Simulation summary

HSE06 gives FeIn2 in Fddd (on the lattice of OsIn2) a calculated band gap Eg of 0.00 eV.
GW (G0W0 from r²SCAN) gives Cs2InBiBr6 in Fm-3m (+1% biaxial strain in the (001) plane) a calculated band gap Eg of 2.00 eV.
HSE06 predicts that Ti2ZrMoSe8 in C2/m (-1.5% biaxial strain in the (100) plane) has a calculated band gap Eg of 0.00 eV.
HSE06 gives Y2InGaAl3P7 in Cm a calculated band gap Eg of 2.00 eV.